* tetragonal copper(I) oxide (No. 96): HSEsol (remark: doubtful: it includes the strain energy of another functional's geometry) structural energy difference relative to the Pn-3m form 143.7 meV atom⁻¹